Calculated properties

## Mg4IrZn (I4/mcm)
DFT-r2SCAN results
remark: metallic, and in good metals electrons carry most of the heat
Pugh's ratio B/G: 2.77
longitudinal elastic wave velocity (vl): 4.33 km/s
speed of sound (transverse waves): 2.14 km/s
average sound velocity: 2.40 km/s
θD: 267 K
κL,min: 0.67 W/(m K)

## Sr₂Ca₂Sb₂S (I4/mmm, #139)
DFT-HSE06 results
calculated band-gap energy: 1.38 eV